{"formula": "tetragonal SnInRu₂", "sg": "P4/mmm, No. 123", "xc": "BEEF-vdW", "mean density of states in a window of roughly ±0.2 eV centred on E_F [states/eV per atom]": 0.497}
{"formula": "tetragonal AuNiRhTa", "sg": "I-4m2, No. 119", "xc": "optB88-vdW", "mean density of states in a window of roughly ±0.2 eV centred on E_F [states/eV per atom]": 0.411, "mean Fermi speed [10⁵ m/s]": 4.846}
{"formula": "hexagonal Al₂Pt₄ScY", "sg": "P-6m2, No. 187", "xc": "PBEsol", "mean density of states in a window of roughly ±0.2 eV centred on E_F [states/eV per atom]": 0.539, "polycrystalline shear modulus in the Voigt-Reuss-Hill approximation [GPa]": 51.76, "modulus of elasticity (Hill average) [GPa]": 139.4, "single-crystal elastic constant C11 [GPa]": 227.5, "single-crystal elastic constant C12 [GPa]": 138.4, "single-crystal elastic constant C13 [GPa]": 106.1}
{"formula": "rhombohedral Mo₂N", "sg": "R-3m, No. 166", "case": "under 8 GPa pressure", "xc": "rSCAN", "mean density of states in a window of roughly ±0.2 eV centred on E_F [states/eV per atom]": 0.530, "mean Fermi speed [10⁵ m/s]": 4.184}
{"formula": "monoclinic TiNbTaSi₆", "sg": "P2, No. 3", "xc": "BEEF-vdW", "mean density of states in a window of roughly ±0.2 eV centred on E_F [states/eV per atom]": 0.257}
{"formula": "tetragonal GaCr₄", "sg": "I4/m, No. 87", "xc": "r²SCAN", "mean density of states in a window of roughly ±0.2 eV centred on E_F [states/eV per atom]": 0.669}
{"formula": "hexagonal Ag₃Ru₃MoTa", "sg": "P-6m2, No. 187", "xc": "HSE06", "mean density of states in a window of roughly ±0.2 eV centred on E_F [states/eV per atom]": 0.597}
{"formula": "trigonal Ni₂LaMgAs₂", "sg": "P-3m1, No. 164", "xc": "MS0", "mean density of states in a window of roughly ±0.2 eV centred on E_F [states/eV per atom]": 0.444}
{"formula": "tetragonal PdTa", "sg": "P4/nmm, No. 129", "case": "(001) in-plane biaxial strain of +1.5%", "xc": "PBEsol", "mean density of states in a window of roughly ±0.2 eV centred on E_F [states/eV per atom]": 0.563, "mean Fermi speed [10⁵ m/s]": 4.353, "strain-induced change in total energy [meV per atom]": 7.308, "mean in-plane stress (negative in compression) [GPa]": 4.731}
{"formula": "tetragonal LiZrHf₂N", "sg": "P4/mmm, No. 123", "xc": "LDA", "mean density of states in a window of roughly ±0.2 eV centred on E_F [states/eV per atom]": 0.550}
{"formula": "tetragonal CdZnAgTi", "sg": "P4mm, No. 99", "case": "with the lattice vectors of TiAgZnIn", "xc": "HSE06", "mean density of states in a window of roughly ±0.2 eV centred on E_F [states/eV per atom]": 0.549, "mean Fermi speed [10⁵ m/s]": 4.926}
{"formula": "trigonal In₂AuCu₂", "sg": "P3m1, No. 156", "case": "with the lattice vectors of Ni₂AuIn₂", "xc": "PBEsol", "mean density of states in a window of roughly ±0.2 eV centred on E_F [states/eV per atom]": 0.244, "polarization-averaged intraband plasma energy [eV]": 7.013, "intraband plasma energy for polarisation parallel to the basal plane [eV]": 7.509, "bare c-axis plasma frequency ω_p,c [eV]": 5.899, "direction-averaged ρλ [10⁻¹⁶ Ω m²]": 11.63, "basal-plane ρλ [10⁻¹⁶ Ω m²]": 10.50}
{"formula": "orthorhombic In₂Ir₃CoZr₂", "sg": "C222, No. 21", "case": "(010) in-plane biaxial strain of +1%", "xc": "PBEsol", "mean density of states in a window of roughly ±0.2 eV centred on E_F [states/eV per atom]": 0.343, "strain-induced change in total energy [meV per atom]": 2.601, "mean in-plane stress (negative in compression) [GPa]": 2.259}
{"formula": "Ca2Cu3", "sg": "Immm", "xc": "r2SCAN+rVV10", "mean density of states in a window of roughly ±0.2 eV centred on E_F [states/eV per atom]": 0.496}
{"formula": "ZrCoNiSi2", "sg": "I-4m2", "xc": "PBEsol+SOC", "mean density of states in a window of roughly ±0.2 eV centred on E_F [states/eV per atom]": 0.668, "largest on-site spin moment [μB]": 0.475, "largest magnitude of the atomic orbital moment μ_L [μB]": 0.030}
{"formula": "tetragonal Ga₃Zn", "sg": "I4/mmm, No. 139", "xc": "WC", "mean density of states in a window of roughly ±0.2 eV centred on E_F [states/eV per atom]": 0.367, "mean Fermi speed [10⁵ m/s]": 14.63}